gas-phase reaction GeCl3(O2CH) → GeCl3 + O2CH by PBE0-D3(BJ) (remark: not checked against measurements) → bond dissociation enthalpy at 298 K 342.0 kJ/mol, reaction entropy at 298 K and 1 bar 179 J/(mol K)
gas-phase reaction GeF4(OH2) → GeF4 + H2O by ωB97M-V//PBE0-D3(BJ) (remark: not checked against measurements) → bond dissociation enthalpy at 298 K 31.0 kJ/mol, Gibbs energy of reaction at 298 K and 1 bar -4 kJ/mol, Gibbs energy of reaction at 500 K and 1 bar -28 kJ/mol, Gibbs energy of reaction at 700 K and 1 bar -51 kJ/mol